DFT results

ZnCo2Cr (P4/mmm) was studied in r²SCAN (remark: With all its spins parallel, the crystal lies 16 meV per spin above this order in r2SCAN, which is far less than in the model. So its spins don't follow the model, and none of these values can be relied on), where its Weiss temperature equals -593 K.